{"compound": "amorphous Hf2Si2O5N2", "system": "reaction Hf-N + H2 → Hf-H + H-N of one molecule with one Hf-N bond, at one 2.05 Å bond picked for a low product, with the attacked Hf bonded to 3 N and 3 O, and the leaving N to 1 Si and 2 Hf at angles of 116° and 130° to the bond", "method": "rev-vdW-DF2 on r2SCAN+rVV10 geometries", "remark": "the same calculation in r2SCAN+rVV10 missed its lab check on reaction energies; a learned potential made the glass; other bonds change too; the search is unsure in glasses with a metal; the attacked bond doesn't fully break", "reaction energy (from the free gas and the empty glass, negative if favourable) [eV]": -0.29}
{"compound": "4H-SiC", "space_group": "P63mc", "system": "B on C's site next to Mg on Si's site, on the quasi-cubic site of C and the quasi-cubic site of Si, net spin 1 μB at charge -2 and 0 μB at charge -3", "method": "HISS", "remark": "the pair isn't bound at some charges", "mass-weighted displacement ΔQ between the charge states (-2/-3) [amu^½ Å]": 0.74, "largest displacement of an atom between the charge states (-2/-3) [Å]": 0.06}
{"compound": "IrF6/SiH4 process 4 IrF6 (gas) + 10 SiH4 (gas) -> Ir4Si5 (solid) + 5 SiF4 (gas) + 18 H2 (gas) + 4 HF (gas)", "method": "optB88-vdW//rev-vdW-DF2", "remark": "this method missed its lab check, putting depositions too far uphill", "electronic reaction energy [eV]": -55.36, "reaction free energy with each gas at 1 bar (200 °C) [eV]": -62.27, "reaction free energy with each gas at 1 bar (300 °C) [eV]": -63.65, "reaction free energy with each gas at 1 bar (400 °C) [eV]": -65.08}
{"compound": "SiO2(0001) (α-quartz, 9.7 geminal silanols/nm²)", "system": "surface O atom (bonded to Si, and to Al of the adsorbate; accepting an H bond from O; 0.2 Å below the adsorbate-free surface's top heavy atom) beside the adsorbed product of the step O-H* + AlMe3 → O-AlMe2* + CH4, adsorption density 0.70 nm⁻²", "method": "r2SCAN on r2SCAN+rVV10 geometries", "remark": "the product may have lower forms", "Bader charge of O (ground state) [e]": -1.63, "Bader charge of O (with the core hole, counting its charge) [e]": -0.91}
{"compound": "reactant adduct in the vapor-phase protolysis step W(NH2)Cl4 + NH3 → W(NH2)2Cl3 + HCl", "system": "calculated as a doublet", "method": "ωB97X-D3(BJ)", "W-Cl distance (bond that the reaction breaks) [Å]": 2.31, "W-Cl Mayer bond order (bond that the reaction breaks)": 1.05, "H-N distance (bond that the reaction breaks) [Å]": 1.02, "H-N Mayer bond order (bond that the reaction breaks)": 0.95, "W-N distance (bond that the reaction forms) [Å]": 2.31, "W-N Mayer bond order (bond that the reaction forms)": 0.44}
{"compound": "wurtzite ZnO with Mn on 33.3% of the cation sites", "system": "stress-free, one quasi-random Zn32Mn16O48 cell", "method": "r2SCAN+rVV10", "remark": "an electronic state is unsure", "effective coordination number of Zn": 4.0, "mean bond length of Zn [Å]": 1.972, "effective coordination number of Mn": 4.0, "mean bond length of Mn [Å]": 2.038, "effective coordination number of O": 4.0, "mean bond length of O [Å]": 1.992}
{"compound": "reaction Ni(CH2CHCH2)(Cp)* → Ni(cyclo[CCHCHCHCH])(CH2CHCH2)* + H* on Si-terminated NiSi2(111) precovered with 15.6 Ni per nm²", "system": "in-plane cell area 1.15 nm²", "method": "harmonic transition-state theory on rev-vdW-DF2", "remark": "this method missed its lab check on clean surfaces' barriers; may be too fast, as any rise to the separated fragments isn't counted", "log10 of the forward rate constant in s⁻¹ (200 °C)": 3.6, "log10 of the forward rate constant in s⁻¹ (300 °C)": 5.4, "log10 of the forward rate constant in s⁻¹ (400 °C)": 6.6, "log10 of the reaction probability per collision from the gas (300 °C)": 0.0}
{"compound": "Co at the Σ3 (112)[1-10] symmetric tilt grain boundary in fcc Ir", "system": "one solute atom per 0.72 nm²", "method": "RPBE", "remark": "only its sign in r2SCAN was checked against measurements", "Rice-Wang change in the work of separation per solute atom (negative if embrittling) (solute at its most stable site on either fracture surface) [eV]": -0.05}
{"compound": "beta-Si3N4", "system": "rhenium atom occupying a silicon lattice site, charge 0, spin 1/2, about Cs symmetry, nucleus: N with 2 Si at 1.72 Å and 1 Re at 2.04 Å, 2.04 Å from the atom with the most spin", "method": "DFT-HSE06", "isotropic ¹⁴N hyperfine coupling a [MHz]": -6.59, "axial ¹⁴N hyperfine coupling b (A∥ = a + 2b) [MHz]": 0.91, "quadrupole coupling eQVzz/h of ¹⁴N [MHz]": -2.50, "field-gradient asymmetry η": 0.18, "net spin on the atom (in its Voronoi cell) [electrons]": 0.032, "net s spin on the atom (in its PAW sphere) [electrons]": -0.002}
{"compound": "a-GaZnO (Ga:Zn = 1:1)", "system": "Zn atom (bonded to 4 O; 3.81 Å from the defect) at an O vacancy (charge +2; the missing O was bonded to 2 Ga and 1 Zn; nearest metals Zn at 2.0 Å, Ga at 2.2 Å, Ga at 2.9 Å, Zn at 3.3 Å and Ga at 3.5 Å)", "method": "HSE06 on r2SCAN geometries", "remark": "such values missed their lab check; a learned potential made the glass; the sign means little, as η is near 1", "quadrupole coupling C_Q of ⁶⁷Zn [MHz]": 22.6}
{"compound": "the aqueous cleavage of the Cd-Te bond of Cd(OH)(H2O)2-TeH (a cluster model of CdTe) by H3PO4", "system": "3 further explicit waters, etchant at 1 mol/L, a path on which the metal first binds the new group", "method": "PBE0-D3(BJ)/SMD//B3LYP-D4", "remark": "this method missed its lab check; the change with temperature is unreliable; the metal has fewer neighbors than in many solids, so may react far more easily than its film; the metal may hold too few waters; ωB97M-V's barriers on metals are below measured ones", "log10 of the Eyring rate per bond in s⁻¹ (80 °C, 1 mol/L of etchant)": 2.8, "log10 of the Eyring rate per bond in s⁻¹ (160 °C, 1 mol/L of etchant)": 5.1}
{"compound": "adsorbate-free Rh(111)", "system": "surface Rh atom (bonded to 9 Rh, and to 2 C of the adsorbate; 0.1 Å above the adsorbate-free surface's top heavy atom) beside intact adsorbed HfCp(NMe2)3, adsorption density 1.01 nm⁻²", "method": "r2SCAN on r2SCAN+rVV10 geometries", "remark": "partly dissociated, with a bond stretched by over 18%", "Bader charge of Rh (ground state) [e]": 0.07, "Bader charge of Rh (with the core hole, counting its charge) [e]": -0.06}
{"compound": "Si–O bond cleavage in SiF3-OSi(OH)3 (a cluster model of SiO2) by HF2⁻ in aqueous solution", "system": "no additional explicit waters, 1 M etchant, associative pathway", "method": "PBE0-D3(BJ)/SMD//B3LYP-D4", "remark": "this method missed its lab check; with so few waters the separated reactants lie too high, so the etchant seems too reactive", "Gibbs energy of the reactant complex relative to the separated reactants (25 °C) [kJ/mol]": -10.6, "Gibbs energy of the first transition state relative to the separated reactants (Si-F forms and H transfer, 25 °C) [kJ/mol]": 5.5, "Gibbs energy of the first intermediate relative to the separated reactants (adduct, 25 °C) [kJ/mol]": -26.4, "Gibbs energy of the second transition state relative to the separated reactants (Si-F forms and H transfer, 25 °C) [kJ/mol]": 34.0, "Gibbs energy of the second intermediate relative to the separated reactants (adduct, 25 °C) [kJ/mol]": -33.7, "Gibbs energy of the third transition state relative to the separated reactants (Si-O breaks, 25 °C) [kJ/mol]": -29.9}
{"compound": "sublimation 1/2 In2(C5H9O2)2(C4H9)4(s) → InC13H27O2(g) (C5H9O2 has SMILES [O-]CC1CCCO1, C4H9 has SMILES [CH2-]C(C)C)", "system": "molecular solid of P-1 symmetry, primitive cell containing 1 formula unit, packing assumed from the corresponding aluminum compound", "method": "PBE0-D4//rev-vdW-DF2", "remark": "the same calculation in rev-vdW-DF2 missed its lab check on differences between like compounds", "static sublimation energy (no vibrations) [kJ/mol]": 155.8, "sublimation enthalpy at 298 K [kJ/mol]": 151.1}
{"compound": "As2Se3 with an amorphous structure", "system": "reaction As-As + HCl → As-Cl + H-As of one molecule with one As-As bond, at a representative 2.52 Å bond whose attacked As binds 2 Se and 1 As and whose leaving As binds 2 Se and 1 As at 93° and 106° to the bond", "method": "rev-vdW-DF2 on r2SCAN+rVV10 geometries", "remark": "not checked against measurements; a learned potential made the glass", "energy of the molecule beside the bond before it reacts (relative to the free gas and the empty glass) [eV]": -0.33}
{"compound": "Ti2CN", "space_group": "I4_1/amd", "system": "beryllium atom occupying a nitrogen lattice site, atomically ordered alloy", "method": "PBEsol on r2SCAN geometries", "remark": "not checked against measurements", "solution energy (against bulk Be and N2) [eV]": 5.12}
{"compound": "β-Ga2O3", "space_group": "C2/m", "system": "oxygen vacancy paired with a calcium atom occupying a gallium lattice site, CN(O site) = 3 Ga at 1.91 Å on average, CN(Ga site) = 6 O at 2.00 Å on average, total moment 0 μ_B in the +1 charge state and 1 μ_B in the 0 charge state", "method": "DD-r2SCAN", "remark": "one charge is never the lowest (negative U); one vibration describes it poorly; the host also self-traps holes; such values missed their lab check", "emission width at 0 K (hole capture at charge 0) [eV]": 0.50}
{"compound": "reaction Ta(HN(CH3)2)(N(CH3)2)4(NH2)* → Ta(N(CH3)2)4(NH2)* + HN(CH3)2* on N-terminated ε-TaN(10-11)", "method": "harmonic transition-state theory on RPBE//rev-vdW-DF2", "log10 of the forward rate constant in s⁻¹ (200 °C)": 12.4, "log10 of the forward rate constant in s⁻¹ (300 °C)": 12.6, "log10 of the forward rate constant in s⁻¹ (400 °C)": 12.8, "log10 of the backward rate constant in s⁻¹ (300 °C, per site at unit coverages)": 1.2}
{"compound": "non-crystalline In–Ga–Zn oxide with [In]:[Ga]:[Zn] = 2:1:1", "system": "O atom (bonded to 2 In, 1 Ga and 1 Zn at 1.95 to 2.30 Å) (the higher in coupling of 2 such), no defects, quench #8", "method": "r2SCAN with semicore states", "remark": "such values missed their lab check; a learned potential made the glass", "quadrupole coupling C_Q of ¹⁷O [MHz]": -1.58}
{"compound": "cubic In2O3", "system": "yttrium atom occupying an indium lattice site, In position of site symmetry C2, defect charge +2", "method": "DFT-PBEsol", "distance from Y to O (the 2 nearest O) [Å]": 2.20, "stretching force constant between Y and O (the 2 nearest O) [eV/Å²]": 7.0, "distance from Y to O (the 3rd to 4th nearest O) [Å]": 2.21, "stretching force constant between Y and O (the 3rd to 4th nearest O) [eV/Å²]": 5.6, "distance from Y to O (the 5th to 6th nearest O) [Å]": 2.22, "stretching force constant between Y and O (the 5th to 6th nearest O) [eV/Å²]": 7.0}
{"compound": "P21/c HfO2 with 12.5% of the cations replaced by La, charge-balanced by O vacancies at 3.12% site concentration", "system": "film constrained in plane to the (001) net of the polar phase, biaxially strained by +2%, own lowest-energy orientation, alloy modeled by one Hf28La4O62 SQS", "method": "r2SCAN+rVV10", "mean Born effective charge of La [e]": 4.26, "mean Born effective charge of Hf [e]": 5.09, "mean Born effective charge of O [e]": -2.57}
{"compound": "BiSbTe3", "space_group": "P2/m", "system": "rhenium atom occupying a bismuth lattice site, atomically ordered alloy", "method": "r2SCAN+rVV10", "distance from the Re atom to its nearest neighbour, Te (charge +1) [Å]": 2.74, "displacement of the Re atom from the lattice site (charge +1) [Å]": 0.26, "distance from the Re atom to its nearest neighbour, Te (charge 0) [Å]": 2.69, "displacement of the Re atom from the lattice site (charge 0) [Å]": 0.23, "distance from the Re atom to its nearest neighbour, Te (charge -1) [Å]": 2.68, "displacement of the Re atom from the lattice site (charge -1) [Å]": 0.19}
{"compound": "vacant oxygen site near the boundary between the Al2O3 overlayer and arsenic-terminated In0.5Ga0.5As(001)", "system": "3.6 Å into the amorphous Al2O3 from interface 2, the lower As-terminated (001) face of In0.5Ga0.5As against Al2O3, at a site bonded to 3 Al", "method": "DFT-HSE06", "remark": "one site in one model; this method missed its lab check", "isotropic Al-27 hyperfine coupling of the atom with the most spin (charge state +1) [MHz]": 635.0}
{"compound": "O_i near the a-HfO2/a-InGa3Zn2O8 interface", "system": "1.0 Å into amorphous InGa3Zn2O8 from interface 2, bonded to 1 Hf + 1 In + 2 O at charge +2 and to 2 Hf + 1 In at charge -2", "method": "TASK", "remark": "one site in one model; the defect moves or rebonds away from this site; not converged with the cell's size; the same calculation in HSE06 missed its lab check", "effective correlation energy U (charge -1) [eV]": -1.40}